r2SCAN run on CaFe2PSi, film, in (100) orientation,, film thickness ~8 Å finished: net magnetization = 0.9 Bohr magnetons per atom
r2SCAN run on Pt5Ni4, (001) film, about 8 Å thick ({210} on the underlying cubic axes), with Cu for the outermost Ni finished: net magnetization = 0.4 Bohr magnetons per atom
r2SCAN run on Mn3CuIn4 [I4/mmm] (remark: not the ground state) finished: net magnetization = 1.4 Bohr magnetons per atom
r2SCAN run on Ag2Co2CuRu [C2/m, No. 12] finished: net magnetization = 0.9 Bohr magnetons per atom